First-principles data

H/Ge(111) at a coverage of one H on every top-layer Ge atom, etch step (*Ge)SiH2Cl + HF(g) → *GeH + SiH2ClF(g) (HF breaking the last Si-Ge back bond), lateral cell size: 1.25 nm² | r2SCAN+rVV10 (remark: its k-points omit Γ, so the gap may be too wide) | lowest unoccupied energy level of the slab relative to vacuum after the reaction step and removal of any gaseous product: -3.20 eV
Si(100)-(2×1) with a monolayer of hydrogen (one H on every dimerized Si), reaction Si-H* + SiH3(NiPr2) → Si-NiPr2* + SiH4 (ligand's swap with surface hydrogen), computational cell spanning 1.18 nm^2 | HSE06-D3(BJ)//r2SCAN+rVV10 (remark: its k-points omit Γ, so the gap may be too wide) | slab LUMO energy relative to vacuum after the reaction step (any gaseous product removed): -2.92 eV